Simulation summary

When NbMoCo2Si2 (Pmn21) is calculated with LDA (remark: doubtful: it includes the strain energy of another functional's geometry), the enthalpy of mixing ΔH_mix from the Pnma end members NbCoSi and MoCoSi is -5.451 meV per atom.